Computed values

## SnCdO2 (P4mm), at 2 gigapascals
HSE06 results
theoretical bandgap energy: 0.94 eV